compound  symmetry  system  theory  remark  result
(010)-oriented orthorhombic Mo1 Ta3 surface  Immm  6.9 Å thick  r2SCAN  -  work function φ 4.83 eV
HfZrCTe  P63mc  P substituting for Te, 1 in 8  r2SCAN+D3(BJ)  -  substitutional energy -0.62 eV
tetragonal In2 N4 Sc1 Y1  I-4m2  -  PBEsol  -  static dielectric constant 57.0
cubic Sr<sub>2</sub>FeNbO<sub>6</sub> (strontium iron niobate)  Fm-3m  Ni<sub>Fe</sub>, 1-in-4 replacement  PBEsol  not the ground state; doubtful: the moment doesn't fit the electron count, so bands are partly filled on this k-mesh  N(E) within ~0.4 eV of E<sub>F</sub> 0.335 states/eV per atom; spin polarization P close to the Fermi level -12.74 %; net spin magnetisation per cell 12.76 Bohr magnetons; maximum spin magnetic moment on a single atom 2.981 Bohr magnetons